Computed values

formula & system & method & remark & Arrhenius activation energy E$_{a}$ with the adsorbed state as initial state, T = 250 °C [eV] & log10 k$_{fwd}$ (k$_{fwd}$ in s⁻¹, adsorbed reactant) at 250 °C & log k$_{b}$ (base 10, backward reaction, s⁻¹) at 250 °C & log10 of the site-normalised forward rate (s⁻¹) at 250 °C, reverse step neglected \\
\hline
OH-terminated amorphous HfO$_{2}$ (6.7 OH nm⁻²) & reaction Hf(NMe2)4 → HfC8H24N4(H)* (in which the surface's O-H bond parts, with what it took from the surface in brackets; Hf(NMe2)4 = tetrakis(dimethylamido)hafnium) at a full inhibitor layer of pinacolborane (bound by HBpin + H* → BC6H12O2* + H2; 3.3 per nm²), surface cell area 1.19 nm², p = 10 Pa & transition-state theory on optB88-vdW//r2SCAN+rVV10 & not checked against measurements; a higher saddle may lie on the way; one patch of a glass that a learned potential made; with estimated vibrations & 3.28 & -21.7 & 3.8 & -28.8 \\